ωB97X-D3(BJ) run on the reactant complex of the gas-phase ligand exchange TaI5 + AlH(CH3)2 → TaHI4 + Al(CH3)2I, singlet finished: scissile Ta–I bond distance = 2.73 Å, Ta-I Mayer bond order (bond broken by the reaction) = 0.95, scissile Al–H bond distance = 1.60 Å, Al-H Mayer bond order (bond broken by the reaction) = 0.89, Ta-H bond distance (bond that forms during the reaction) = 3.62 Å, Mayer bond order of the Ta–H bond formed in the reaction = 0.04
RPBE//rev-vdW-DF2 run on acac adsorbed on Co/Si-terminated CoSi(100), acac: acetylacetonate (remark: the same calculation in rev-vdW-DF2 missed its lab check) finished: formation energy w.r.t. CH₄(g) + H₂O(g) + H₂(g) = 5.94 eV
HSE06-D3(BJ)//r²SCAN+rVV10 run on amorphous SiO2 with 4.1 OH per nm², methoxo(methyl)bis(methylcyclopentadienyl)hafnium adsorbed on a full inhibitor layer of acetic acid (bound by AcOH + OH* → C2H3O2* + H2O; 3.4 per nm²), less one molecule per cell,, 1.45 nm² cell (remark: not checked against measurements; one patch of a glass that a learned potential made; the slab has a lower form) finished: energy of molecular adsorption, with negative values meaning bound = -1.11 eV
HSE06 on r²SCAN geometries run on amorphous InGaZnO4 of low density (5.24 g/cm³), O atom (bonded to 2 Ga and 1 Zn; 3.02 Å from the defect) at an O vacancy holding two H (charge 0; as two H on metals; the missing O was bonded to 2 Ga and 1 Zn; nearest metals Ga at 1.7 Å, Ga at 1.9 Å, Zn at 3.4 Å, In at 3.9 Å and Ga at 4.1 Å) (remark: such values missed their lab check; a learned potential made the glass) finished: ¹⁷O C_Q = 5.00 MHz
ωB97M-V//ωB97X-D3(BJ) run on gaseous Ru(tBu-dad), name: (1,4-di-tert-butyl-1,4-diazabutadiene)ruthenium (remark: a ground state's spin is unsure) finished: spin multiplicity of the ground state = 3
RPBE//r²SCAN+rVV10 run on bare 4H-SiC(11-20), etch step CH3F(g) → CH3 (on 1 Si) + F (on 1 Si) (CH3F breaking its C-F bond), surface unit cell of 1.07 nm² (remark: not checked against measurements; a lower path may exist; a spin crossing wasn't calculated; its electronic state is in doubt) finished: barrier height for the reverse reaction = 2.70 eV
r²SCAN+rVV10//rev-vdW-DF2 run on adsorbed CH₃C(O)CHC(CH₂)O on Mo(321) (remark: the same calculation in rev-vdW-DF2 missed its lab check) finished: formation energy w.r.t. CH₄(g) + H₂O(g) + H₂(g) = 2.35 eV
r²SCAN on r²SCAN+rVV10 geometries run on pristine RuAl(110), S atom (bonded to 2 Ru and Al of the surface) of adsorbed atomic S, adsorption density 1.00 nm⁻² finished: S Bader charge (ground state) = -0.75 e, Bader charge on core-ionised S, counting the hole's positive charge = -0.63 e, Bader electrons gained by the adsorbate upon core-hole creation (overestimates the charge transfer) = 0.88
RPBE//r²SCAN+rVV10 run on a-HfO₂ with an areal fluorine density of 6.7×10¹⁴ cm⁻², reaction HfI3* + F* + SiI4(g) → HfI4* + SiFI3(g) at a top Hf atom (originally bonded to 5 F and 1 O), surface unit cell of 1.19 nm² (remark: not checked against measurements; a state may be metastable; one patch of a glass that a learned potential made; the surface is metastable, as it has a lower form) finished: ligand uptake energy (negative = exothermic) = 0.04 eV
ωB97M-V//r²SCAN+rVV10 run on otherwise H-covered Si(001)-2×1 at ε∥ = +3.0%, reaction Cl* + H* → HCl(g) (recombinative desorption) with one atom from each of two neighbouring top atoms that aren't dimerised (SiH-Cl and SiH-H), surface cell area 2.51 nm² (remark: not checked against measurements) finished: ΔE_rxn (separated products) = 1.10 eV, E_rxn, adsorbed final state, no desorption = 0.95 eV, desorption energy E_des (gaseous product) = 0.15 eV
HSE06 on r²SCAN+rVV10 geometries run on polar Pca2₁ HfO₂ containing Gd on 6.25% of cation sites together with compensating O-site vacancies on 1.56% of O sites, (001) film, in-plane biaxial strain 0%, a single quasi-random Hf₃₀Gd₂O₆₃ configuration (remark: not checked against measurements; 4f levels left out) finished: calculated VBM–CBM gap (counting any defect levels) = 4.91 eV
RPBE on r²SCAN+rVV10 geometries run on h-BN monolayer, free-standing, with a 21.8° tilt grain boundary of 5- and 7-membered rings with like-atom N-N bonds, and one Ag atom (remark: not checked against measurements) finished: E_a for penetration of the sheet from above, from the landing site = 4.86 eV, out-of-plane diffusion barrier across the sheet from the bottom side, from the landing site = 4.86 eV
LAK on r²SCAN geometries run on amorphous oxide of In and Ga in the atomic ratio 1:1, Ga atom (neighbours O at 1.86, 1.87, 1.88 and 1.94 Å; nearest metal Ga at 2.81 Å; 1.96 Å from the defect) at an O vacancy (charge +1; the missing O was bonded to 1 In and 2 Ga; nearest metals Ga at 1.9 Å, Ga at 2.0 Å, In at 2.5 Å, In at 2.9 Å and Ga at 3.2 Å) (remark: a learned potential made the glass; it may ionize in a larger cell; this form is never the stable one in HSE06) finished: spin-up minus spin-down s-electron count in the atomic PAW sphere = 0.011 electrons, p component of the local spin magnetization in the PAW sphere = 0.024 electrons, local d spin magnetization in the PAW sphere = 0.013 electrons
HSE06-D3(BJ)//r²SCAN+rVV10 run on (0001) surface of β-Si₃N₄ terminated by NH₂ (6.0 nm⁻²) and NH (6.0 nm⁻²), etch step (*N)ZrF3 + HF(g) → *NH + ZrF4(g) (HF breaking the last Zr-N back bond; once the site has reacted with 2 HF; Zr in place of the reacting Si atom; the site also has a dative bond to *NH2), 1.50 nm² supercell finished: calculated E_g of the thin slab before reaction, surface states included = 4.68 eV, slab HOMO energy vs. vacuum before the reaction step = -5.69 eV, lowest unoccupied orbital energy of the initial slab on the absolute vacuum scale = -1.01 eV, calculated electronic gap of the thin slab model at the TS geometry, counting surface states = 4.89 eV, calculated electronic band gap of the thin slab model at the end of the step, including surface states, with any evolved gas removed = 4.17 eV, highest occupied orbital energy ε_HOMO of the slab relative to E_vac (post-step, any volatile product removed) = -4.89 eV
ωB97M-V//ωB97X-D3(BJ) run on gaseous Al(NH2)3, name: triamidoaluminium finished: N 2p character of the orbital vacated on vertical ionization = 99 %, RMS radius of the vertically ionized orbital = 1.9 Å
dielectric-dependent range-separated hybrid r²SCAN run on substitutional Ru on the Pt site in freestanding 1T-PtSe₂ monolayer (remark: such values missed their lab check) finished: (-1/-2) charge transition level above the VBM = 2.59 eV, (-1/-2) charge transition level below the CBM = -0.11 eV, ε(-1/-2) vs. vacuum = -3.86 eV